Computed values

[r²SCAN] orthorhombic LaGaOS2 (#29): centre of the most intense infrared absorption band = 277 1/cm, I_IR of the strongest band = 696 km/mol, sum of infrared (IR) band intensities = 3178 km/mol, wavenumber of the highest-lying longitudinal polar phonon = 522 1/cm